First-principles data

r²SCAN predicts that Fe₆CSb₂ (No. 164) has a modulus of rigidity (G) of 39 GPa and a Young's modulus of 105 GPa.
G0W0 from HSE06 with spin-orbit coupling gives Rb3SbTe4 (R3c) (start: HSE06) a computed energy gap of 2.0 eV.
r2SCAN+rVV10 predicts that Ge₃Se₄ (No. 164) has a ρ of 5.45 g cm⁻³, an energy above the convex hull of competing phases of 81 meV per atom, a cohesive energy per atom of 3.47 eV per atom and an electronic density of states at the Fermi level N(E_F) of 0.41 per eV per atom.
r²SCAN predicts that a (11-22)-oriented BaSn₂ surface (No. 164) has an E_surf of 0.5 J m-2.
r²SCAN gives CaAl₅P₃ (No. 14) an enthalpy of formation of -0.6 eV per atom.
r2SCAN+U, by a search for non-collinear orders predicts that Cu₃FeGa₄O₉ (No. 187) has a total magnetization from a noncollinear calculation of 0.00 μB per formula unit.
r2SCAN+U predicts that TaMoO₄ (No. 109) has a computed energy gap of 2.2 eV.
r²SCAN predicts that In₂NbO₃ (No. 14) has a volume per atom of 17 A^3/atom.